[r2SCAN molecular dynamics] copper (111) (clean starting surface, added fluorine coverage 9.1 nm⁻²), recoil ejection of Cu from the surface, kick along the outward normal to the Cu atom, which has 9 Cu-Cu and 2 Cu-F bonds to the surface and lies 1.33 Å below the highest atom, 0.66 nm² cell at 0 K, one trajectory after a recoil of 5.908 eV (remark: may be off, as the trajectory didn't conserve energy well): magnetic moment within the Cu's atomic spheres (at 112.27 fs) = 0.00 μB, magnetic moment within the Cu's atomic spheres (at 135.15 fs) = 0.14 μB, magnetic moment within the Cu's atomic spheres (at 167.84 fs) = 0.23 μB